{"formula": "Ba6Ag3Ge5", "sg": "Cm", "xc": "r²SCAN", "ρλ product along the least favorable axis [×10⁻¹⁶ Ω m²]": 135}
{"formula": "Ta2Ni3Si", "sg": "P63/mmc", "xc": "r²SCAN", "magnetization [T]": 0.44, "spin polarisation at the Fermi level [%]": 5}
{"formula": "triclinic Li2Fe4O3F8", "sg": "P-1", "xc": "r²SCAN+U", "total magnetic moment per atom [μB per atom]": 0.00}
{"formula": "monoclinic Ca2ZnSi2", "sg": "C2/m", "xc": "r²SCAN", "elastic tensor component C11 [GPa]": 100, "elastic tensor component C12 [GPa]": 25.2, "elastic tensor component C13 [GPa]": 32.7, "elastic tensor component C22 [GPa]": 129, "elastic tensor component C23 [GPa]": 32.0, "elastic tensor component C33 [GPa]": 114}